Calculated properties

crystal  space group  system  functional  remark  single-grain lattice thermal conductivity κ_l (a axis, 100 nm grain) [W/(m·K)]  lattice thermal conductivity along the b axis within a single 100 nm grain [W/(m·K)]  single-grain lattice thermal conductivity κ_l (c axis, 100 nm grain) [W/(m·K)]
Ba4Ir3NbO12  #166  evaluated at temperature T = 300 K  r2SCAN  -  3.0  3.0  4.2
ScVCo2Sb2  Pmn21  at 600 K  r2SCAN  -  4.0  3.2  4.2
BaFe2O4  Cmc21  at 600 K  r2SCAN+U  -  1.2  1.1  1.2
YMgAlS4  #74  evaluated at temperature T = 600 K  r2SCAN  -  2.1  2.5  2.0
MgBe2Te3  #9  evaluated at temperature T = 600 K  r2SCAN+rVV10  -  4.2  3.8  4.2
K2ZnTe2  #72  evaluated at temperature T = 300 K  r2SCAN+rVV10  -  0.65  0.52  1.3
Ca2ZnMoO6  #14  evaluated at temperature T = 300 K  r2SCAN  -  2.7  2.5  2.9
BaPtRuO6  #149  evaluated at temperature T = 600 K  r2SCAN  metallic, and in good metals electrons carry most of the heat; the lattice part leaves out scattering by electrons, so may be too high  2.8  2.8  1.1
Rb2Zr3OF12  #166  evaluated at temperature T = 300 K  r2SCAN  -  1.4  1.4  0.63
GeSiTe3  #162  evaluated at temperature T = 600 K  r2SCAN+rVV10  metallic, and in good metals electrons carry most of the heat; the lattice part leaves out scattering by electrons, so may be too high  1.3  1.3  0.39
sodium stannate  #15  evaluated at temperature T = 600 K  r2SCAN  -  2.7  2.8  1.8
Na2Cu2Si4O11  P-1  at 300 K  r2SCAN  -  3.3  2.5  1.5
Sr3Al2As4  #15  evaluated at temperature T = 300 K  r2SCAN+rVV10  -  1.4  1.6  1.3
zinc metagermanate  #15  evaluated at temperature T = 600 K  r2SCAN  -  1.8  1.5  2.4
Rb2PdF6  #186  evaluated at temperature T = 300 K  r2SCAN  -  0.72  0.72  0.58
NaSm3GeS7  #173  evaluated at temperature T = 300 K  r2SCAN  -  1.2  1.2  1.8
TmWO4Cl  P-1  at 300 K  r2SCAN  -  1.8  2.1  2.0
OsPS  #14  evaluated at temperature T = 300 K  r2SCAN  -  16  15  18
RbKZn2Sb2  #164  evaluated at temperature T = 300 K  r2SCAN+rVV10  -  2.5  2.5  0.59
BaGaF5  P212121  at 300 K  r2SCAN  -  1.1  1.1  1.1
copper gallium sulfide  #31  evaluated at temperature T = 300 K  r2SCAN  -  3.2  2.4  2.3
K5Hf2F13  C2/m  at 300 K  r2SCAN  -  0.73  0.89  0.94
Li2GeO3  Cmc21  at 300 K  r2SCAN  -  5.6  7.1  11
Y2Pd2O5  #84  evaluated at temperature T = 600 K  r2SCAN  -  2.5  2.5  3.6